crystal & system & theory & remark & log10 of the rate constant in s⁻¹ from the adsorbed state at 400 °C \\
\hline
amorphous InGaZnO$_{4}$ with 6.9 OH/nm² & reaction O-SnBr3* + H2O → O-SnBr2(OH)* + HBr (co-reactant's ligand exchange; following O-H* + SnBr4 → O-SnBr3* + HBr; the grafted Sn is bonded to two O of the surface), periodic surface cell, 1.16 nm² & transition-state theory on ωB97M-V//r2SCAN+rVV10 & r2SCAN+rVV10 missed its lab check on barriers; a lower path may exist; one patch of a glass that a learned potential made; the barrier may be largely the molecule's release from another site; the products lie above the transition state; the saddle may be that of another motion & 2.6 \\